- a-HfSiO$_4$ with a Mg$_3$Sn metal gate: DFT (r2SCAN) (remark: a learned potential made the glass; this method failed a lab check: effective work function on HfO₂) effective work function 3.63 eV
- TaIrTe$_4$(001) (Pmn2$_1$)/TaN(11$\bar{2}$0) (P$\bar{6}$m2) junction: r2SCAN+rVV10 work of separation 1.24 J/m², shortest distance across 2.67 Å, contact potential -0.134 eV
- I-42m Ag2ZnSnS4(103) on I-42d CuInS2(103): r2SCAN+rVV10 work of separation 1.43 J/m², shortest distance across 2.36 Å, interface dipole -0.515 eV
- P-3m1 ZrSe2(0001) on R-3m Ba3V2O8(0001): r2SCAN+rVV10 work of separation 0.274 J/m², shortest distance across 3.28 Å, interface dipole 0.799 eV
- K$_2$Se(110) (Fm$\bar{3}$m)/AlGaN$_2$(100) (Pmc2$_1$) [wurtzite (11-20)] heterostructure: r2SCAN+rVV10 with HSE06 band edges valence offset (film less substrate) 1.07 eV, conduction offset (film less substrate) -0.354 eV
- hexagonal BaNiO3 (11-20) grown on cubic KBr (100): r2SCAN+rVV10 work of separation 0.637 J/m², shortest distance across 2.62 Å, interface dipole 0.271 eV
- Pm-3n Nb3Te(111) on Pmn21 Cu2CdSiS4(010): r2SCAN+rVV10 with HSE06 band edges (remark: this method failed a lab check: a barrier's change between two metals on one substrate) electron barrier 1.14 eV, hole barrier 1.22 eV
- SrZrO$_3$(001) (Pnma)/PbZrO$_3$(100) (Pbam) heterostructure, fit 3: r2SCAN+rVV10 with HSE06 band edges valence offset (film less substrate) -1.44 eV, conduction offset (film less substrate) 0.331 eV
- MgPd(110) (Pm$\bar{3}$m)/ZnSiO$_3$(110) (C2/c) junction: r2SCAN+rVV10 shortest distance across 2.01 Å, interface dipole -1.04 eV
- Fm-3m LaSe(100) on Pna21 BeSiN2(010): r2SCAN+rVV10 shortest distance across 2.41 Å, interface dipole -2.06 eV
- Al(111) (Fm$\bar{3}$m)/ThRh$_3$(111) (Pm$\bar{3}$m) junction: r2SCAN+rVV10 work of separation 3.66 J/m², shortest distance across 2.35 Å, contact potential 0.128 eV
- WSe$_2$(0001) (P6$_3$/mmc)/RbGeI$_3$(110) (Pm$\bar{3}$m) heterostructure: r2SCAN+rVV10 with HSE06 band edges valence offset (film less substrate) -0.255 eV, conduction offset (film less substrate) 0.803 eV
- FeSi(100) (P2$_1$3)/Bi$_2$OS$_2$(001) (P4/nmm) heterostructure: r2SCAN+rVV10 with HSE06 band edges valence offset (film less substrate) 0.528 eV, conduction offset (film less substrate) 1.04 eV
- VRh$_3$(100) (Pm$\bar{3}$m)/TiN(100) (Fm$\bar{3}$m) junction: r2SCAN+rVV10 work of separation 3.04 J/m², shortest distance across 2.04 Å, contact potential 2.20 eV
- NbN(10$\bar{1}$1) (P$\bar{6}$m2)/La$_2$O$_3$(110) (Ia$\bar{3}$) junction: r2SCAN+rVV10 shortest distance across 1.97 Å, interface dipole 3.14 eV
- Ge(110) (Fd$\bar{3}$m)/TiNiSn(110) (F$\bar{4}$3m) junction: r2SCAN+rVV10 work of separation 3.11 J/m², shortest distance across 2.32 Å, interface dipole 0.175 eV